Computed values

Within DFT (PBEsol), the band of the Si-O stretch of OH bonded to Si (mixed with the bend of OH bonded to Si; motion of the slab's own bonds; the lower in wavenumber of 2 such; 3 modes per cell) at the reacting site before the step Al-O-H* + HfCl4 → Al-O-HfCl3* + HCl (earlier: AlMe3 monomer binds at O-H and loses Me as CH4, then H2O replaces the grafted group's Me with OH, releasing CH4 (twice)) on α-cristobalite SiO2(101) with 4.9 single silanols per nm² (1.6 nm² cell) (remark: such values missed their lab check in r2SCAN+rVV10) is found to have a harmonic wavenumber (intensity-weighted mean) of 896 cm-1. Within DFT (r2SCAN), the v_B–H_i complex in cubic boron arsenide (charge 0, C3v symmetry, local vibrational mode: the highest of 2, mainly a stretch of As-H) is found to have a harmonic wavenumber of 2134 cm-1, a harmonic wavenumber (64-site cell, one k-point) of 2117 cm-1 and a harmonic wavenumber (D in place of the defect's H) of 1519 cm-1. The band of the Ru-C stretch of C bonded to O and Ru (2 modes per cell) at the reacting site after the step W(CO)5* → W(CO)4* + CO* (earlier: W(CO)6 dissociates at its bond to CO) on Ru(0001) (clean) (slab model with a cell area of 1.0 nm²) was studied in rev-vdW-DF2 (remark: such values missed their lab check in r2SCAN+rVV10; the product may have lower forms), where its harmonic wavenumber (intensity-weighted mean) equals 467 cm-1. Within DFT (PBEsol), the band of the symmetric Si-C stretch of CH3 bonded to Si (one mode per cell) at the reacting site before the step SiMe3* → SiMe2* + Me* (earlier: SiMe3(NMe2) dissociates at its bond to NMe2) on Ir(111) (clean) (slab model with a cell area of 1.0 nm²) (remark: such values missed their lab check in r2SCAN+rVV10) is found to have a harmonic wavenumber of 606 cm-1. Within RPBE at r2SCAN's lattice, the N_P–Si_Ga complex in zinc-blende gallium phosphide [F-43m, no. 216] (charge 0, C3v symmetry, local vibrational mode: the 2nd highest of 2, shared by the defect's N and Si, 2-fold degenerate) is found to have a harmonic wavenumber (64-site cell, one k-point) of 425 cm-1. Within rev-vdW-DF2, the band of the antisymmetric Al-C stretch of CH3 bonded to Al (mixed with the skeletal bend at Al bonded to two C and two O; one mode per cell) at the reacting site after the step O-H* + AlMe3 → O-AlMe2* + CH4 on a-InGaZnO4 terminated by OH at an areal density of 6.9 nm⁻² (slab model with a cell area of 1.2 nm²) (remark: such values missed their lab check in r2SCAN+rVV10; one small patch, and a learned potential made the glass; the product may have lower forms) is found to have a harmonic wavenumber of 662 cm-1. The band of the C-C stretch of CH3 bonded to C (mixed with the skeletal bend at C bonded to three C and Hf; 2 modes per cell) at the reacting site after the step Si-H* + Hf(MeCp)2Me(OMe) → Si-Hf(MeCp)2(OMe)* + CH4 on H-passivated Si(100)-2×1 surface made up of H–Si–Si–H dimers (slab model with a cell area of 1.2 nm²) was studied in DFT (PBEsol) (remark: the product may have lower forms), where its harmonic wavenumber (intensity-weighted mean) equals 629 cm-1. Within rev-vdW-DF2, the band of the N-H stretch of hydrogen-bonded NH bonded to two Si (the lower in wavenumber of 2 such; one mode per cell) at the reacting site after the step N-H* + SiCl4 → N-SiCl3* + HCl on β-Si3N4(0001) with NH2 and NH coverages of 6.0 and 6.0 nm⁻² (slab model with a cell area of 1.5 nm²) (remark: such values missed their lab check in r2SCAN+rVV10; the product may have lower forms) is found to have a harmonic wavenumber of 2862 cm-1. Within DFT (PBEsol), the Si_Ge–O_i complex in germanium-I (at the measured lattice, charge 0, Cs symmetry, local vibrational mode: the highest of 4, shared by the defect's O and Si) is found to have a harmonic wavenumber (64-site cell, one k-point) of 967 cm-1. Within RPBE at r2SCAN's lattice, interstitial O in zinc-blende InP [F-43m] (charge 0, C1 but nearly Cs symmetry, local vibrational mode: the highest of 5 found about its light atoms, mainly a stretch of P-O) (remark: the defect has a further local mode, which wasn't calculated) is found to have a harmonic wavenumber (64-site cell, one k-point) of 915 cm-1. The band of the bend of OH bonded to Si (mixed with the Si-O stretch of OH bonded to Si; motion of the slab's own bonds; one mode per cell) at the reacting site before the step O-H* + SiMe3(NMe2) → O-SiMe3* + HNMe2 on Si0.5Ge0.5(100) bearing OH at the Si end and H at the Ge end of each dimer, zigzagging along the dimer row (slab model with a cell area of 1.2 nm²) was studied in r2SCAN+rVV10 (remark: one random arrangement of the alloy), where its harmonic wavenumber equals 886 cm-1. The Nb_Mo–O_S complex in 2H-molybdenum disulfide (2H polytype, at the measured lattice, charge -1, Cs symmetry, local vibrational mode: the 3rd highest of 4) was studied in RPBE (remark: may lie within the host's longitudinal optical band), where its harmonic wavenumber equals 470 cm-1. Within HSE06 at r2SCAN's lattice, the Al_Y–Ge_Y complex in cubic yttrium oxide (charge -1, C1 symmetry, local vibrational mode: the highest of 3 found about its light atoms, mainly a stretch of O-Al) (remark: its lab check passed, but had no case like this) is found to have a harmonic wavenumber of 675 cm-1. A gain peak (mostly the antisymmetric deformation of CH3 bonded to N; the higher in wavenumber of 2 such) in the infrared difference spectrum (after less before, reacting groups only, field normal to the surface, 20 cm-1 line width) of the step C-H* + Hf(NMe2)4 → C-Hf(NMe2)3* + HNMe2 on diamond C(111):H surface (one H per top-layer C) (slab model with a cell area of 0.9 nm²) was studied in r2SCAN+rVV10 (remark: the product may have lower forms), where its harmonic wavenumber equals 1501 cm-1. Within r2SCAN+rVV10, the band of the bend of OH bonded to two Hf (mixed with the symmetric Hf-O stretch of OH bonded to two Hf; antisymmetric Hf-O stretch of O bonded to four Hf; the 7th highest in wavenumber of 7 such; one mode per cell) at the reacting site before the step O-H* + O-Hf(OH)3* → (O)2Hf(OH)2* + H2O (earlier: HfCl4 binds at O-H and loses Cl as HCl, then H2O replaces the grafted group's Cl with OH, releasing HCl (three times)) on hydroxylated (-111)-oriented monoclinic HfO2 surface with 2.3 × 10¹⁴ terminal and 2.3 × 10¹⁴ bridging OH per cm² (slab model with a cell area of 1.3 nm²) (remark: such values missed their lab check in r2SCAN+rVV10; less sure, as it couples to atoms that were held) is found to have a harmonic wavenumber of 418 cm-1. C on N's site next to a vacancy of N in wurtzite AlN [P63mc] (charge +2, Cs symmetry, local vibrational mode: the only one) was studied in PBEsol at r2SCAN's lattice (remark: may lie within the host's longitudinal optical band), where its harmonic wavenumber equals 900 cm-1. Within HSE06 at r2SCAN's lattice, Li on Mg's site next to N on O's site in MgO [Fm-3m] (charge +3, Cs symmetry, local vibrational mode: the 3rd highest of 3, shared by the defect's Li and N) (remark: its lab check passed, but had no case like this) is found to have a harmonic wavenumber of 750 cm-1. The C_B–v_B complex in h-boron nitride (at the measured lattice, charge -2, C1 symmetry, local vibrational mode: the only one, mainly a stretch of N-C) was studied in RPBE, where its harmonic wavenumber equals 1614 cm-1. The band of the wag of NH2 bonded to Ga (2 modes per cell) at the reacting site before the step N-H* + SiMe3(NMe2) → N-SiMe3* + HNMe2 on GaN(10-10), with one NH2 on each top Ga and one H on each top N (1.0 nm² cell) was studied in r2SCAN+rVV10, where its harmonic wavenumber (intensity-weighted mean) equals 701 cm-1 and its harmonic wavenumber with D in place of H equals 521 cm-1. The band of the C-C stretch of C bonded to two C and two Mo (mixed with the bend of CH bonded to two C and two Mo; C-C stretch of CH bonded to two C and Mo; one mode per cell) at the reacting site after the step C5H5* → C5H4* + H* (earlier: Cp is adsorbed alone) on Mo(110) (clean) (slab model with a cell area of 1.1 nm²) was studied in DFT (PBEsol) (remark: such values missed their lab check in r2SCAN+rVV10; the product may have lower forms), where its harmonic wavenumber equals 1247 cm-1. Within rev-vdW-DF2, the band of the antisymmetric deformation of CH3 bonded to Si (6 modes per cell) at the reacting site before the step O-SiMe3* + AlMe3 → O-AlMe2* + SiMe4 (earlier: SiMe3(NMe2) binds at O-H and loses NMe2 as HNMe2) on hydroxylated α-Al2O3(0001) (15.3 bridging OH/nm²) (slab model with a cell area of 1.4 nm²) (remark: such values missed their lab check in r2SCAN+rVV10) is found to have a harmonic wavenumber (intensity-weighted mean) of 1443 cm-1. Within r2SCAN+rVV10, the band of the skeletal bend at N bonded to two C and two Cu (mixed with the symmetric Cu-N stretch of N bonded to two C and two Cu; rock of CH3 bonded to N; one mode per cell) at the reacting site after the step SiMe3(NMe2) → SiMe3* + NMe2* on Cu(110) (clean) (slab model with a cell area of 1.1 nm²) (remark: such values missed their lab check in r2SCAN+rVV10; the product may have lower forms) is found to have a harmonic wavenumber of 489 cm-1 and a harmonic wavenumber with D in place of H of 425 cm-1. Within DFT (r2SCAN), the C_Si–Si_C complex in 4H-silicon carbide (4H polytype, charge +1, Cs symmetry, local vibrational mode: the 2nd highest of 5, mostly of atoms other than the defect's C and Si, in a phonon gap) (remark: its lab check passed, but had no case like this; less sure, as it changed much in a smaller cell) is found to have a harmonic wavenumber of 717 cm-1, a harmonic wavenumber (¹³C in place of ¹²C at the defect's C) of 716 cm-1 and a harmonic wavenumber (¹³C in place of ¹²C at a C 1.65 Å from the defect's C) of 702 cm-1.